First-principles data

SCAN run on monoclinic ordered Mg0.6Zn0.3Cd0.1 [Cm] finished: near-Fermi-level density of states (DOS, window half-width ≈ 0.4 eV) = 0.310 states/eV per atom
rev-vdW-DF2 run on HfTaGe [I4/mmm] finished: near-Fermi-level density of states (DOS, window half-width ≈ 0.4 eV) = 0.479 states/eV per atom
r²SCAN+rVV10 run on tetragonal Al6Nb2Ni3Rh [I4mm], at 5 GPa finished: near-Fermi-level density of states (DOS, window half-width ≈ 0.4 eV) = 0.440 states/eV per atom
LDA run on monoclinic HfSe4Sn [P2/m] finished: near-Fermi-level density of states (DOS, window half-width ≈ 0.4 eV) = 0.285 states/eV per atom, excess enthalpy over a mechanical mixture of P-3m1 SnSe2 and P-3m1 HfSe2 = 59.42 meV atom⁻¹
LDA run on tetragonal AgIr10Ni [I4/mmm] finished: near-Fermi-level density of states (DOS, window half-width ≈ 0.4 eV) = 1.062 states/eV per atom
r2SCAN run on cubic La3OSn [Pm-3m] finished: near-Fermi-level density of states (DOS, window half-width ≈ 0.4 eV) = 0.902 states/eV per atom
r2SCAN run on rhombohedral Ca2PdPt3 [R-3m] finished: near-Fermi-level density of states (DOS, window half-width ≈ 0.4 eV) = 0.540 states/eV per atom, G_Hill = 56.97 GPa, E_VRH = 150.1 GPa, max. Γ phonon freq. (computed cell) = 237.6 cm-1, VRH Poisson's ratio = 0.317, polycrystalline longitudinal sound velocity = 4.312 km s⁻¹
HSE06 run on tetragonal Cu6TaVZn4 [I4/mmm] finished: near-Fermi-level density of states (DOS, window half-width ≈ 0.4 eV) = 0.349 states/eV per atom, max. Γ phonon freq. (computed cell) = 261.5 cm-1
r2SCAN run on hexagonal AlB8Ta3 [P6/mmm], in the unit cell of Mg3AlB8 finished: near-Fermi-level density of states (DOS, window half-width ≈ 0.4 eV) = 0.233 states/eV per atom
vdW-DF-cx run on tetragonal BCZr2 [P4mm] finished: near-Fermi-level density of states (DOS, window half-width ≈ 0.4 eV) = 0.388 states/eV per atom
LDA run on monoclinic InN3Zr2 [C2/m] finished: near-Fermi-level density of states (DOS, window half-width ≈ 0.4 eV) = 0.217 states/eV per atom
PBEsol run on monoclinic LuS4Sc2 [C2/m] finished: near-Fermi-level density of states (DOS, window half-width ≈ 0.4 eV) = 0.285 states/eV per atom, G_Hill = 48.60 GPa, E_VRH = 117.7 GPa, max. Γ phonon freq. (computed cell) = 350.3 cm-1, excess enthalpy over a mechanical mixture of C2/m Sc3S4 and C2/m Lu3S4 = -0.287 meV atom⁻¹, VRH Poisson's ratio = 0.211
HSE06 run on orthorhombic ordered Hf0.25Zr0.75Pd2 [Immm] finished: near-Fermi-level density of states (DOS, window half-width ≈ 0.4 eV) = 0.426 states/eV per atom
WC run on hexagonal ordered Ta0.5Nb0.5C [P-6] finished: near-Fermi-level density of states (DOS, window half-width ≈ 0.4 eV) = 0.530 states/eV per atom
MS-B86bl run on Cu2SiO4 [I-42d], +1.6% biaxial strain in the (001) plane, other dimensions held finished: near-Fermi-level density of states (DOS, window half-width ≈ 0.4 eV) = 0.389 states/eV per atom, spin polarization P close to the Fermi level = -68.78 %, maximum local spin moment = 0.702 Bohr magnetons
PBEsol+SOC run on cubic CCo3In [Pm-3m] finished: near-Fermi-level density of states (DOS, window half-width ≈ 0.4 eV) = 0.902 states/eV per atom
PBEsol run on Zr6Al2GaC3 [C2/m] finished: near-Fermi-level density of states (DOS, window half-width ≈ 0.4 eV) = 0.416 states/eV per atom
r2SCAN run on Ca2Os2Si2C [C2/m] finished: near-Fermi-level density of states (DOS, window half-width ≈ 0.4 eV) = 0.338 states/eV per atom, max. Γ phonon freq. (computed cell) = 917.7 cm-1
HSE06 run on orthorhombic AuCuGe2La2Zn4 [Amm2] finished: near-Fermi-level density of states (DOS, window half-width ≈ 0.4 eV) = 0.329 states/eV per atom
r2SCAN run on orthorhombic Ge2LaMnNi [F222] finished: near-Fermi-level density of states (DOS, window half-width ≈ 0.4 eV) = 0.424 states/eV per atom, spin polarization P close to the Fermi level = 7.43 %, max. Γ phonon freq. (computed cell) = 263.6 cm-1, maximum local spin moment = 3.773 Bohr magnetons
N12 run on monoclinic Nb8Ni3Ru [C2/m], under biaxial strain of -3% in the (001) plane, other dimensions fixed finished: near-Fermi-level density of states (DOS, window half-width ≈ 0.4 eV) = 0.943 states/eV per atom, strain energy = 44.58 meV atom⁻¹, ⟨σ∥⟩ (tension positive) = -14.59 GPa
r2SCAN run on tetragonal ordered ZrVSi0.25Ge0.75 [I4mm] finished: near-Fermi-level density of states (DOS, window half-width ≈ 0.4 eV) = 0.472 states/eV per atom
LDA run on hexagonal BiTi3 [P63/mmc] finished: near-Fermi-level density of states (DOS, window half-width ≈ 0.4 eV) = 1.407 states/eV per atom
r2SCAN run on In6Bi3Te2Se [C2/m] finished: near-Fermi-level density of states (DOS, window half-width ≈ 0.4 eV) = 0.371 states/eV per atom, max. Γ phonon freq. (computed cell) = 125.9 cm-1
WC run on orthorhombic ordered ScPt2Zn0.5Cd0.5 [Cmmm] finished: near-Fermi-level density of states (DOS, window half-width ≈ 0.4 eV) = 0.339 states/eV per atom
PBEsol run on monoclinic GePbY [Pm] (remark: doubtful) finished: near-Fermi-level density of states (DOS, window half-width ≈ 0.4 eV) = 0.482 states/eV per atom
r2SCAN run on tetragonal ordered Mg2.5Cd0.5Zn2Sn [I4/mmm] finished: near-Fermi-level density of states (DOS, window half-width ≈ 0.4 eV) = 0.321 states/eV per atom
PBEsol run on orthorhombic PbSbY2Zr2 [Imma] finished: near-Fermi-level density of states (DOS, window half-width ≈ 0.4 eV) = 0.839 states/eV per atom, max. Γ phonon freq. (computed cell) = 221.9 cm-1
r2SCAN run on La3Te2O [C2/m] finished: near-Fermi-level density of states (DOS, window half-width ≈ 0.4 eV) = 0.472 states/eV per atom, max. Γ phonon freq. (computed cell) = 212.6 cm-1
r²SCAN+SOC run on monoclinic In3N2PY6 [C2/m] finished: near-Fermi-level density of states (DOS, window half-width ≈ 0.4 eV) = 0.421 states/eV per atom
LDA run on tetragonal Cu4ScTiZr6 [I4mm], (001)-plane biaxial strain: +1.2% finished: near-Fermi-level density of states (DOS, window half-width ≈ 0.4 eV) = 0.773 states/eV per atom
rVV10 run on FeTaTe3 [P21/m] finished: near-Fermi-level density of states (DOS, window half-width ≈ 0.4 eV) = 0.598 states/eV per atom, spin polarization P close to the Fermi level = -5.77 %, maximum local spin moment = 2.144 Bohr magnetons